Calculated properties

1. NbPtRhZn (F222): r2SCAN electronic density of states near the Fermi level (within about 0.4 eV) 0.437 states/eV per atom
2. S7SeSn2Ta2 (P3m1): r²SCAN+SOC electronic density of states near the Fermi level (within about 0.4 eV) 0.303 states/eV per atom